{"formula": "Zn4Au2Mg", "sg": "P42/mnm", "xc": "r2SCAN", "plasma frequency ω_p [eV]": 6.71, "rms electron group velocity at E_F [×10⁵ m/s]": 11.1, "λ × ρ_0 [×10⁻¹⁶ Ω m²]": 12.7, "min. plasma freq. [eV]": 6.30, "largest principal plasma frequency [eV]": 7.46, "ρλ product along the best axis [×10⁻¹⁶ Ω m²]": 10.8}
{"formula": "WNbSr2O6", "sg": "Fm-3m", "xc": "HSE06", "calculated energy band gap [eV]": 0.0}
{"formula": "CuPd2Ta", "sg": "Pmmn", "xc": "r2SCAN", "reflectivity (450 nm) [%]": 53, "reflectivity (550 nm) [%]": 54, "reflectivity (633 nm) [%]": 55, "reflectivity (650 nm) [%]": 55}
{"formula": "SrUO8Te2", "sg": "C2/m", "xc": "r²SCAN+rVV10 shifted to the HSE06 gap", "photon energy hν at the 1 per micron onset of direct absorption [eV]": 4.53, "calculated optical absorption onset relative to E_g [eV]": 0.39, "photon energy hν at the 10 per micron onset of direct absorption [eV]": 4.79, "α at 589 nm (direct transitions only) [per μm]": 0.00, "ideal solar cell efficiency for a 0.5 μm thick absorber with direct absorption only [%]": 0.0}
{"formula": "MnCoP2", "sg": "P21/m", "xc": "r2SCAN", "magnetic moment [μB per atom]": 0.0}
{"formula": "Li2AgPO4", "sg": "I-42m", "xc": "HSE06", "calculated minimum direct band gap [eV]": 5.15, "calculated SOC-corrected band gap [eV]": 3.89}
{"formula": "NbTa2Se4S2", "sg": "P3m1", "xc": "r²SCAN+rVV10", "Ta 5d electron count per atom (filled states)": 3.9, "Nb 4d electron count per atom (filled states)": 3.9, "Se 4p electron count per atom (filled states)": 4.3, "selenium 4p band centre (filled states only, Fermi level at zero) [eV]": -3.12, "S 3p electron count per atom (filled states)": 4.4, "sulfur 3p band centre (filled states only, Fermi level at zero) [eV]": -3.20}
{"formula": "C18H20N2S2", "sg": "P-1", "xc": "r²SCAN+rVV10", "electron effective mass [m_e]": 6.00}
{"formula": "FeMgFrF6", "sg": "Imma", "xc": "r²SCAN+U", "Fe 3d electron count per atom (filled states)": 5.5, "centre of gravity of the occupied Fe 3d states with respect to the top of the valence band [eV]": -5.10, "F 2p electron count per atom (filled states)": 5.8, "centre of gravity of the occupied F 2p states with respect to the top of the valence band [eV]": -2.01}
{"formula": "Ca6As2PI3", "sg": "C2/m", "xc": "r²SCAN+rVV10", "I 5p electron count per atom (filled states)": 5.7, "centre of gravity of the occupied I 5p states with respect to the top of the valence band [eV]": -3.69}
{"formula": "NaKTeF6", "sg": "P312", "xc": "HSE06", "calculated minimum direct band gap [eV]": 5.29, "calculated SOC-corrected band gap [eV]": 5.09, "calculated smallest direct gap including spin–orbit coupling (SOC) [eV]": 5.16}
{"formula": "Sr2PdPtN", "sg": "P4/mmm", "xc": "r2SCAN", "heat of formation [eV atom⁻¹]": -0.7}
{"formula": "Nd7Pt3", "sg": "P63mc", "xc": "r2SCAN", "imaginary dielectric function ε_2 (interband only) at 0.5 eV": 102, "imaginary dielectric function ε_2 (interband only) at 0.75 eV": 57, "imaginary dielectric function ε_2 (interband only) at 1 eV": 44, "imaginary dielectric function ε_2 (interband only) at 1.25 eV": 33, "imaginary dielectric function ε_2 (interband only) at 1.5 eV": 27, "imaginary dielectric function ε_2 (interband only) at 2 eV": 18}
{"formula": "C3BiH9", "sg": "P-1", "xc": "r²SCAN+rVV10", "electric field gradient V_zz at Bi [×10²¹ V/m²]": -59.9, "quadrupole asymmetry parameter for bismuth": 0.13, "Bi NQCC (absolute value) [MHz]": 611, "highest pure quadrupole resonance frequency of bismuth [MHz]": 102}
{"formula": "HgNdCsSe3", "sg": "Cmcm", "xc": "r²SCAN+rVV10", "elastic modulus c44 [GPa]": 9.8, "elastic modulus c55 [GPa]": 19.5, "elastic modulus c66 [GPa]": 16.6}
{"formula": "PdNb9As7", "sg": "P-6", "xc": "r2SCAN", "imaginary dielectric function ε_2 (interband only) at 3 eV": 15, "imaginary dielectric function ε_2 (interband only) at 5 eV": 11}
{"formula": "Zr5Te4", "sg": "I4/m", "xc": "r2SCAN", "plasma frequency ω_p [eV]": 2.46, "rms electron group velocity at E_F [×10⁵ m/s]": 3.00, "λ × ρ_0 [×10⁻¹⁶ Ω m²]": 25.7, "min. plasma freq. [eV]": 2.37, "largest principal plasma frequency [eV]": 2.50, "ρλ product along the best axis [×10⁻¹⁶ Ω m²]": 25.0}
{"formula": "Rb2IrCl4F2", "sg": "C2/m", "xc": "r²SCAN+rVV10 shifted to the HSE06 gap", "principal refractive index at 589 nm (axis close to the bc-plane normal)": 1.38, "index of refraction at 589 nm for light polarized 9° from the c-axis": 1.73, "refractive index along the b axis at 589 nm": 1.75}
{"formula": "Nb3GaO9", "sg": "Pmc21", "xc": "r2SCAN", "a-axis hole effective mass [m_e]": 1.8, "hole effective mass along b [m_e]": 2.0, "hole effective mass along the c axis [m_e]": 12}
{"formula": "BiAlGa", "sg": "P-1", "xc": "r2SCAN", "Ga 4s electron count per atom (filled states)": 1.2, "gallium 4s band centre (filled states only, Fermi level at zero) [eV]": -6.02, "Ga 4p electron count per atom (filled states)": 2.0, "gallium 4p band centre (filled states only, Fermi level at zero) [eV]": -3.85, "Al 3p electron count per atom (filled states)": 1.9, "Bi 6s electron count per atom (filled states)": 1.8}
{"formula": "Ca3In3SnBi2", "sg": "P-62m", "xc": "r²SCAN+rVV10", "average Bader charge of Ca [e]": 1.39, "average Bader charge of In [e]": -0.27, "average Bader charge of Sn [e]": -0.72, "average Bader charge of Bi [e]": -1.32}
{"formula": "niobium triselenide (NbSe3)", "sg": "P21/m", "xc": "r²SCAN+rVV10", "elastic modulus c46 [GPa]": 12.8}
{"formula": "Ca3Y3MgS8", "sg": "R-3m", "xc": "r2SCAN", "electronic DOS at the Fermi energy [per eV per atom]": 0.20}
{"formula": "PuCo2Br8", "sg": "C2/m", "xc": "r²SCAN+U+rVV10", "magnitude of the Co spin magnetic moment with spin-orbit coupling [μB]": 2.55, "magnitude of the Pu spin magnetic moment with spin-orbit coupling [μB]": 3.86}
{"formula": "C20H22Br2I2N8O4S2", "sg": "P-1", "xc": "r²SCAN+rVV10", "heat of formation [eV atom⁻¹]": -0.2}
{"formula": "NpCrNaO6", "sg": "C2/c", "xc": "r2SCAN", "magnitude of the Cr spin magnetic moment with spin-orbit coupling [μB]": 1.49, "magnitude of the Np spin magnetic moment with spin-orbit coupling [μB]": 0.18, "total spin moment M_spin with spin–orbit coupling (SOC) [μB per formula unit]": 1.95}
{"formula": "Al3Ru2Ni", "sg": "Cmmm", "xc": "r2SCAN", "Ru NQCC (absolute value) [MHz]": 19.0, "highest pure quadrupole resonance frequency of ruthenium [MHz]": 5.69}
{"formula": "ScLuCCl2", "sg": "P3m1", "xc": "r²SCAN+SOC", "band gap E_g including spin-orbit coupling (r2SCAN) [eV]": 1.10}
{"formula": "Al2PdTa", "sg": "P4/mmm", "xc": "r2SCAN", "Ta 5d electron count per atom (filled states)": 4.2, "tantalum 5d band centre (filled states only, Fermi level at zero) [eV]": -2.42, "Pd 4d electron count per atom (filled states)": 9.4, "palladium 4d band centre (filled states only, Fermi level at zero) [eV]": -4.18, "Al 3p electron count per atom (filled states)": 2.2, "aluminum 3p band centre (filled states only, Fermi level at zero) [eV]": -4.06}
{"formula": "SnPdRhLaSb", "sg": "P4/nmm", "xc": "r2SCAN", "PDOS(E_F) of lanthanum 5d orbitals per eV per atom of La": 0.72, "PDOS(E_F) of lanthanum 4f orbitals per eV per atom of La": 0.098, "PDOS(E_F) of rhodium 4d orbitals per eV per atom of Rh": 0.57, "PDOS(E_F) of palladium 4d orbitals per eV per atom of Pd": 0.17, "PDOS(E_F) of tin 5s orbitals per eV per atom of Sn": 0.078, "PDOS(E_F) of tin 5p orbitals per eV per atom of Sn": 0.29}
{"formula": "AlNi2Er2", "sg": "Immm", "xc": "r2SCAN", "electric field gradient V_zz at Ni [×10²¹ V/m²]": 4.97, "quadrupole asymmetry parameter for nickel": 0.05, "Ni NQCC (absolute value) [MHz]": 19.5, "highest pure quadrupole resonance frequency of nickel [MHz]": 9.75, "electric field gradient V_zz at Al [×10²¹ V/m²]": 2.13, "quadrupole asymmetry parameter for aluminum": 0.60}
{"formula": "FeNa5O4", "sg": "Pbca", "xc": "r²SCAN+U", "electric field gradient V_zz at Fe [×10²¹ V/m²]": 1.59, "quadrupole asymmetry parameter for iron": 1}